crystal; case; method; remark; result
In-Zn-O in the amorphous phase (In:Zn at. ratio 1:1); "In atom (with a share of the trapped electrons; neighbours O at 2.12, 2.13, 2.14 and 2.24 Å; nearest metal Zn at 2.66 Å; 3.12 Å from the defect) at interstitial H (charge -1; as a hydroxyl; nearest metals In at 2.5 Å, In at 2.7 Å, In at 2.8 Å, In at 2.8 Å and In at 3.1 Å)"; HSE06 on r2SCAN geometries; "such values missed their lab check, which had only other elements; a learned potential made the glass; it may ionize in a larger cell; metals trap two of the electrons, and in HSE06 such forms are almost never as stable as charge +1"; "¹¹⁵In C_Q -142 MHz; EFG asymmetry parameter η 0.70"
a-In–Ga–Zn–O with cation ratio In:Ga:Zn = 2:1:2; "In atom (bonded to 6 O; to 5 O without the defect; 3.65 Å from the defect) at an O vacancy (charge +2; the missing O was bonded to 1 In and 3 Zn; nearest metals Zn at 1.9 Å, Zn at 2.4 Å, Zn at 2.4 Å, In at 2.6 Å and Zn at 3.1 Å)"; r²SCAN; "such values missed their lab check, which had only other elements; a learned potential made the glass"; "¹¹⁵In C_Q -336 MHz; EFG asymmetry parameter η 0.15"
In-Ga-O in the amorphous phase (In:Ga at. ratio 3:1); In atom (bonded to 5 O at 2.07 to 2.28 Å), defect-free, melt-quenched sample 6; r²SCAN; "such values missed their lab check, which had only other elements; a learned potential made the glass"; "¹¹⁵In C_Q -267 MHz; EFG asymmetry parameter η 0.70"
a-In–Ga–Zn–O with cation ratio In:Ga:Zn = 1:2:1; "In atom (bonded to 6 O; 3.01 Å from the defect) at interstitial H (charge +1; as a hydroxyl; nearest metals Ga at 2.5 Å, Ga at 2.5 Å, Zn at 2.9 Å, In at 3.0 Å and In at 4.0 Å)"; LAK on r2SCAN geometries; "such values missed their lab check, which had only other elements; a learned potential made the glass; includes a lasting rearrangement of the glass"; ¹¹⁵In C_Q 215 MHz
a-InGaZnO4 at a low density of 5.53 g/cm³; "In atom (bonded to 5 O and 1 H; to 6 O without the defect; 1.89 Å from the defect) at an O vacancy holding one H (charge -1; as H on metal; the missing O was bonded to 3 In and 1 Zn; nearest metals Zn at 2.1 Å, In at 2.3 Å, In at 2.5 Å, In at 2.5 Å and In at 2.8 Å)"; r²SCAN; "such values missed their lab check, which had only other elements; a learned potential made the glass; it may ionize in a larger cell; metals trap two of the electrons, and in HSE06 such forms are almost never as stable as charge +1; the sign means little, as η is near 1"; "¹¹⁵In C_Q -103 MHz; EFG asymmetry parameter η 0.94"
amorphous In-Zn oxide (In:Zn = 5:1); "In atom (bonded to 6 O; 3.84 Å from the defect) at interstitial H (charge -1; as H on metal; nearest metals Zn at 1.7 Å, In at 2.2 Å, In at 2.4 Å, Zn at 3.1 Å and In at 3.1 Å)"; HSE06 on r2SCAN geometries; "such values missed their lab check, which had only other elements; a learned potential made the glass; usually not the lowest form at this charge; includes a lasting rearrangement of the glass"; ¹¹⁵In C_Q -294 MHz
a-In–Ga–Zn–O with cation ratio In:Ga:Zn = 10:1:1; In atom (bonded to 6 O at 2.07 to 2.30 Å), defect-free, melt-quenched sample 6; r²SCAN; "such values missed their lab check, which had only other elements; a learned potential made the glass"; "¹¹⁵In C_Q -224 MHz; EFG asymmetry parameter η 0.75"
amorphous In-Ga oxide (In:Ga = 1:5); "In atom (bonded to 6 O; 3.18 Å from the defect) at interstitial H (charge -1; as H on metal; nearest metals Ga at 1.6 Å, Ga at 2.3 Å, Ga at 2.4 Å, Ga at 2.9 Å and In at 3.2 Å)"; HSE06 on r2SCAN geometries; "such values missed their lab check, which had only other elements; a learned potential made the glass; usually not the lowest form at this charge"; ¹¹⁵In C_Q 236 MHz
a-In–Ga–Zn–O with cation ratio In:Ga:Zn = 2:3:1; "In atom (bonded to 6 O; 3.87 Å from the defect) at interstitial H (charge -1; as H on metal; nearest metals Ga at 1.6 Å, In at 2.0 Å, Zn at 3.0 Å, Ga at 3.1 Å and In at 3.5 Å)"; HSE06 on r2SCAN geometries; "such values missed their lab check, which had only other elements; a learned potential made the glass; usually not the lowest form at this charge; includes a lasting rearrangement of the glass; the sign means little, as η is near 1"; ¹¹⁵In C_Q -137 MHz
a-In–Ga–Zn–O with cation ratio In:Ga:Zn = 3:2:1; "In atom (with a share of the trapped electrons; neighbours O at 2.16, 2.19, 2.26 and 2.38 Å; nearest metal In at 3.12 Å; 3.23 Å from the defect) at interstitial H (charge -1; as a hydroxyl; nearest metals Ga at 2.5 Å, In at 2.6 Å, Zn at 2.6 Å, Zn at 3.0 Å and In at 3.1 Å)"; LAK on r2SCAN geometries; "such values missed their lab check, which had only other elements; a learned potential made the glass; it may ionize in a larger cell; metals trap two of the electrons, and in HSE06 such forms are almost never as stable as charge +1; includes a lasting rearrangement of the glass"; "¹¹⁵In C_Q 226 MHz; EFG asymmetry parameter η 0.68"
a-In–Ga–Zn–O with cation ratio In:Ga:Zn = 1:3:2; "In atom (bonded to 6 O; 3.93 Å from the defect) at interstitial H (charge -1; as a hydroxyl; nearest metals Ga at 2.5 Å, Zn at 2.5 Å, Zn at 2.6 Å, Ga at 2.7 Å and In at 2.9 Å)"; LAK on r2SCAN geometries; "such values missed their lab check, which had only other elements; a learned potential made the glass; metals trap two of the electrons, and in HSE06 such forms are almost never as stable as charge +1; includes a lasting rearrangement of the glass"; ¹¹⁵In C_Q -75 MHz
a-In–Ga–Zn–O with cation ratio In:Ga:Zn = 1:4:1; "In atom (bonded to 6 O; 3.01 Å from the defect) at interstitial H (charge -1; as a hydroxyl; nearest metals Ga at 2.4 Å, Ga at 2.6 Å, Zn at 2.7 Å, Ga at 2.8 Å and In at 3.0 Å)"; r²SCAN; "such values missed their lab check, which had only other elements; a learned potential made the glass; it may ionize in a larger cell; metals trap two of the electrons, and in HSE06 such forms are almost never as stable as charge +1"; "¹¹⁵In C_Q 172 MHz; EFG asymmetry parameter η 0.44"